DFT results

- Ga2AuLa (space group Cmcm, No. 63): r²SCAN+SOC density of electronic states g(E) within roughly 0.4 eV on either side of the Fermi level 0.320 states/eV per atom
- CdPb2STe2 (11-20) (space group P-3m1, No. 164), film 13.0 angstroms in thickness: HSE06 (remark: doubtful: the cells may differ in a second way, such as a distortion that only some of them made, so their differences needn't come from the stated change) E_vac − E_CBM 3.74 eV
- Ba2IrO6 (space group Fm-3m), neutral Ba vacancy, 72-atom cell, from the pure elements: HSE06 (remark: doubtful: it includes the strain energy of another functional's geometry) E_form 8.35 eV
- Zn5Pd (space group Amm2, No. 38): PBEsol average volume per atom 13.9 A^3/atom
- AlGa8Ni6 (space group R-3, No. 148): HLE17 density of electronic states g(E) within roughly 0.4 eV on either side of the Fermi level 0.275 states/eV per atom
- Ta2CSeTe (space group P3m1): optB88-vdW density of electronic states g(E) within roughly 0.2 eV on either side of the Fermi level 0.204 states/eV per atom
- GaIn3Pd4Sr2 (space group P-4m2, No. 115), point defect Y_Sr, 1-in-8 replacement: PBEsol substitutional energy 0.16 eV
- Al8Ga4P11Se (space group Cm, No. 8): LDA calculated widest DOS gap near the Fermi level EF 1.240 eV, calculated HOMO-LUMO energy gap ΔEHL 0.000 eV
- Ta3W2Mo3 (space group Immm), (010) surface, 9.0 Å film: HSE06 calculated electronic band gap 0.00 eV
- ScSb3Se4Te2 (space group Pm): r²SCAN+D3(BJ)-ATM+SOC (remark: doubtful: it includes the strain energy of another functional's geometry) heat of formation -0.64 eV/atom
- Ti2Pt3 (space group Cmcm), (010) surface, 9.5 Å film: vdW-DF3-opt2 calculated electronic band gap 0.00 eV
- TaTi2P (space group Cmcm, No. 63): N12 density of electronic states g(E) within roughly 0.4 eV on either side of the Fermi level 0.723 states/eV per atom
- Ir2VSe6 (space group C2/m, No. 12): r2SCAN avg. distance from Se to its 3 NNs 2.483 Å
- Ti2WSi2C5 (space group R3m, No. 160), point defect W_Si (q = 0) (site 1 of 2), supercell size: 40 atoms: PBEsol (remark: doubtful: the average over energy may be far from the value at the Fermi level itself, and can even change the other way) density of electronic states g(E) within roughly 0.4 eV on either side of the Fermi level 0.314 states/eV per atom
- Sc2AsSb (space group P4/mmm), (110) surface, 16.9 Å film: optB86b-vdW workfunction 4.53 eV
- PtTi2SiGe (space group Pmc2_1, No. 26): r2SCAN density of electronic states g(E) within roughly 0.4 eV on either side of the Fermi level 0.604 states/eV per atom, Hill-averaged shear modulus GH 90.30 GPa, Hill Young's modulus EH 230.0 GPa, ΔE_mix vs. P4/mbm Ti2PtSi2 and P4/mbm Ti2PtGe2 -0.872 meV atom⁻¹, ν (Hill average) 0.274, longitudinal sound speed in the polycrystalline material 5.823 km/s
- CuIrO4 (110) (space group I4_1md, No. 109), film 4.4 angstroms in thickness: r2SCAN density of electronic states g(E) within roughly 0.2 eV on either side of the Fermi level 0.937 states/eV per atom
- stannite ZnCu2SiTe4, point defect As_Si, 1-in-4 replacement: r²SCAN+D3(BJ)-ATM substitutional energy 0.89 eV
- V12Zn3HgN2 (space group I4mm): PBEsol density of electronic states g(E) within roughly 0.4 eV on either side of the Fermi level 0.821 states/eV per atom, ΔE_mix vs. P4/mmm V6Zn2N and P4/mmm V6Hg2N -5.577 meV atom⁻¹
- 3R-tungsten disulfide, two-dimensional crystal, 1-layer-thick film: G0W0+BSE binding energy Eb of the lowest-energy direct exciton 0.527 eV, lowest bright exciton energy 2.354 eV
- AlZnLa (space group P4/nmm, No. 129): r2SCAN density of electronic states g(E) within roughly 0.4 eV on either side of the Fermi level 0.714 states/eV per atom
- AuScBaTe3 (110) (space group P2_1/m, No. 11), film 11.5 angstroms in thickness: HSEsol E_vac − E_VBM 4.72 eV
- silica (space group P1, No. 1), point defect Sb_Si (site 1 of 4), 1-in-16 replacement: DD-r²SCANH calculated HOMO-LUMO energy gap ΔEHL 5.579 eV, total spin moment ms of the cell 1 Bohr magnetons, maximum local spin moment 0.372 Bohr magnetons
- Al4AuPdY2 (space group Amm2, No. 38): TPSS density of electronic states g(E) within roughly 0.4 eV on either side of the Fermi level 0.304 states/eV per atom